Calculated properties

formula	system	theory	remark	highest occupied level relative to that of the polar Pca2_1 film, aligned at the anions [eV]	ΔE$_{CBM}$ vs polar Pca21 film (anion alignment) [eV]
tetragonal (P42/nmc) ZrO2 with uncompensated vacancies on 1.56% of the O sites	clamped to the polar phase's (001) plane at +2% biaxial strain, in its own lowest orientation, Zr32O63 cell	HSE06 on r²SCAN+rVV10 geometries	not checked against measurements; the tetragonal cell is distorted, and is tetragonal only on average	-0.08	0.14